compound; space group; system; theory; result
GaAl2PAs2; C2/m; -; optB88-vdW; DOS near EF (about ±0.4 eV) 0.389 states/eV per atom
Y3Pd2Zn; P-3m1; neutral Vac_Y (next to 7 Pd, 6 Y and 1 Zn), 36-atom cell; optB88-vdW; DOS near EF (about ±0.4 eV) 0.701 states/eV per atom
Ti2WAl9; Fmmm; -; r²SCAN+SOC; DOS near EF (about ±0.4 eV) 0.277 states/eV per atom
CaZn; Cmcm; -; LDA; DOS near EF (about ±0.4 eV) 0.784 states/eV per atom
FeAgCuO4; Imma; neutral Cu vacancy, 28-atom cell; PBEsol; "DOS near EF (about ±0.4 eV) 0.541 states/eV per atom; spin polarisation of the electronic states near the Fermi level -23.33 %; total magnetic moment per cell 10.46 μB; highest spin moment of any atom 1.957 μB"
TaW3S7Te; P1; Br_S (site 3 of 7), 1 in 14; r²SCAN+D3(BJ); DOS near EF (about ±0.4 eV) 0.188 states/eV per atom
Zr3C2S; P63/mmc; N_C, 1 in 16; MS0; DOS near EF (about ±0.4 eV) 0.237 states/eV per atom
YbCuSb; Cmc21; Bi_Sb, 1 in 8; BEEF-vdW; DOS near EF (about ±0.4 eV) 0.084 states/eV per atom
Cu2SiTe4; P-42m; Pd_Cu, 1 in 8; HSE06; DOS near EF (about ±0.4 eV) 0.496 states/eV per atom
Ca2CuN2; I4/mmm; neutral Ca vacancy, 25-atom cell; LDA; DOS near EF (about ±0.4 eV) 0.666 states/eV per atom
Zr17ZnO18; R3; -; PBEsol; DOS near EF (about ±0.4 eV) 0.231 states/eV per atom
SrCrNiP2; I-4m2; neutral C_i, 25-atom cell; r2SCAN; DOS near EF (about ±0.4 eV) 0.571 states/eV per atom
Mg8FePt11Pd8; Cm; -; PBEsol; "DOS near EF (about ±0.4 eV) 0.599 states/eV per atom; spin polarisation of the electronic states near the Fermi level -11.34 %; highest spin moment of any atom 3.135 μB"
Y3Al4Ge2; P31m; -; HSE06; DOS near EF (about ±0.4 eV) 0.333 states/eV per atom
TiMoSeTe3; P3m1; neutral Vac_Ti (site 2 of 2), 36-atom cell; rev-vdW-DF2; DOS near EF (about ±0.4 eV) 0.513 states/eV per atom
MgY2Rh; P4/mmm; -; r2SCAN; DOS near EF (about ±0.4 eV) 0.701 states/eV per atom